Formula  Space group  Functional  Remark  Mixing energy relative to Au$_{5}$SnAs$_{2}$ and Pd$_{5}$SnAs$_{2}$ in the Immm structure [meV/atom]
Pd3Au2SnAs2  Cm  rev-vdW-DF2  doubtful: it includes the strain energy of another functional's geometry  -10.29